DFT results

## cubic PtAl2In6O8 (Fm-3m)
PBEsol results
Voigt–Reuss–Hill shear modulus: 58.16 GPa
VRH Young's modulus: 153.5 GPa
elastic stiffness c11: 252.9 GPa
elastic stiffness c12: 86.09 GPa
elastic stiffness c44: 45.53 GPa
maximum zone-centre phonon frequency ω_max of the modelled cell: 616.8 cm^-1